formula  space group  functional  density of states N(E) averaged over approximately EF ± 0.2 eV [states/eV per atom]  spin polarization near the Fermi level [%]  largest on-site spin moment [Bohr magnetons]
Ni3Fe3Cu2  Cmmm  DFT-LDA  0.878  -54.07  2.664